Calculated properties

gaseous HfClBr (name: bromochlorohafnium) was studied in ωB97X-D3(BJ), where its mode 1 harmonic frequency (3 modes sorted low to high) equals 11 cm^-1, its mode 2 harmonic frequency (3 modes sorted low to high) equals 257 cm^-1 and its mode 3 harmonic frequency (3 modes sorted low to high) equals 382 cm^-1.
Within ωB97X-D3(BJ), gaseous Zr(iPr)Cl3⁺ (doublet, cation of: trichloro(isopropyl)zirconium) is found to have a zero-point energy EZP of 2.585 eV.
PhSH adsorbed on bare W(110) (molecularly adsorbed at 0.88 per nm²) was studied in rev-vdW-DF2 (remark: the same calculation in r2SCAN+rVV10 missed its lab check; at best metastable, as a reacted form is lower in r2SCAN+rVV10), where its adsorption energy (negative if bound) equals -3.39 eV.
Cl-for-Rh substitution at the Σ5 (310)[001] symmetric tilt grain boundary in RhAl of CsCl type (solute coverage of one atom per 0.84 nm²) was studied in PBEsol (remark: not checked against measurements), where its change in ideal work of separation per segregant atom, Rice-Wang thermodynamic model, segregant at its most favourable site on either fracture surface (negative if embrittling) equals -4.05 eV.
Within RPA on r2SCAN's orbitals, an extra Li atom in densified amorphous SiO2 (charge +1, mean over cells) (remark: not checked against measurements; the glass is a bond-switching model; from 1 of 2 cells) is found to have a r2SCAN-referenced change in the barrier to diffuse 10 Å away from the lowest site of 0.00 eV.
Within r²SCAN, O vacancy with added H near the amorphous HfO2/amorphous SiO2 interface (1.2 Å from interface 1 on the amorphous HfO2 side) (remark: one site in one model; the passivant doesn't stay bonded at the defect; includes a wider rearrangement of the stack; the same calculation in HSE06 missed its lab check) is found to have an E(+3/+1) − EV, with EV of amorphous HfO2 of 2.24 eV.
Within HSE06+D3(BJ)//r2SCAN+rVV10, a 4-atom Cu cluster on hydroxylated α-Al2O3(0001), with 15.3 bridging OH per nm² (unreacted with the surface) (remark: the same calculation in r2SCAN+rVV10 missed its lab check; the flat form isn't level) is found to have an energy of the heaped or upright form less the flat-lying form of -0.83 eV.
Within HSE06 on r2SCAN geometries, the O atom (of those within 4 Å) whose 1s level changes most at an O vacancy holding two H (charge 0) in a-InGaZnO4 at a low density of 5.53 g/cm³ (remark: such values missed their lab check; a learned potential made the glass; some sites aren't minima in HSE06; some sites include a lasting rearrangement of the glass) is found to have an average magnitude of C_Q = e²qQ/h for ¹⁷O across 8 sites of 4.24 MHz, a lowest absolute value of C_Q(¹⁷O) across 8 sites of 2.36 MHz, a largest absolute ¹⁷O NQCC (C_Q) of 8 oxygen sites of 5.96 MHz and a 1σ spread in the magnitude of C_Q(¹⁷O) across 8 sites of 1.32 MHz.